We ran r2SCAN+rVV10 on Co₂Se₄Si (I4̄) and found that its total magnetic moment per atom is 0.00 μB per atom.
We ran r²SCAN on BaMg(CO3)2 (R-3c) and found that its r2SCAN-calculated ε_inf is 2.69.
We ran r2SCAN+rVV10 on 1T-S₂Ta and found that its volumetric mass density is 6.97 g cm⁻³, its decomposition energy ΔEd (compound minus competing phases) is 23 meV/atom, its cohesive energy per atom is 6.02 eV atom⁻¹ and its DOS(EF) is 0.49 per eV per atom. In experiments on S2Ta (P-3m1), the density is 7.16 g/cm³ (1s, x-ray). In experiments on S2Ta (phase not stated), the cohesive energy is 5.87 eV per atom.
We ran r²SCAN on F₆HgPt (C2/m) and found that its ΔHf is -1.57 eV atom⁻¹.
When O₂RbSb (C2/c) is calculated with r²SCAN, the cell volume per atom is 21.1 Å³/atom.
We ran r²SCAN on cubic double perovskite Ba₂O₆ScTa and found that its r2SCAN-calculated ε_inf is 4.55.
When Bi₄Pt (P4/nbm) is calculated with r2SCAN+rVV10, the volumetric mass density is 12.25 g cm⁻³, the decomposition energy ΔEd (compound minus competing phases) is 90 meV/atom, the cohesive energy per atom is 3.34 eV atom⁻¹ and the DOS(EF) is 0.39 per eV per atom.
We ran r²SCAN on BaMo₂O₆Sr (P4/mmm) and found that its maximum atomic magnetic moment μ_max is 0.74 Bohr magnetons and its modulus of the electron spin polarization P(EF) is 0.0 %.
When CsFeVO4 (I-4) is calculated with r²SCAN, the maximum atomic magnetic moment μ_max is 3.33 Bohr magnetons, the μ0M is 0.33 T, the modulus of the electron spin polarization P(EF) is 100 % and the energy advantage of parallel spin alignment over the best alternative arrangement is 38 meV per magnetic atom.
When K₂MnO₄ (Pnma) is calculated with r2SCAN+U, the volumetric mass density is 2.86 g cm⁻³ and the decomposition energy ΔEd (compound minus competing phases) is -6 meV/atom. In the lab, it shows a density of 2.8 g/cm³ (296 K).
We ran r²SCAN on Al₃C₃Y (P6₃/mmc) and found that its ΔHf is -0.43 eV atom⁻¹.
When F₃Mo (R3̄c) is calculated with r²SCAN, the ΔHf is -2.60 eV atom⁻¹.
We ran HSE on La2CuInSe5 (Cmc21) and found that its computed smallest valence-to-conduction band separation at the same k-point is 0.60 eV.
When ordered SnSe₀.₅S₁.₅ (Pm) is calculated with G₀W₀@r2SCAN (with r2SCAN's spin-orbit coupling added), the computed minimum direct band gap (G0W0+SOC) is 2.09 eV and the computed difference between the direct and fundamental band gaps (G0W0+SOC) is 0.11 eV.
We ran r²SCAN on CuLiMg₂Zr₄ (P4/mmm) and found that its cell volume per atom is 20.9 Å³/atom.
When monoclinic NbTe2 (C2/m) (no spin) is calculated with r2SCAN+rVV10, the ΔHf is -0.55 eV atom⁻¹.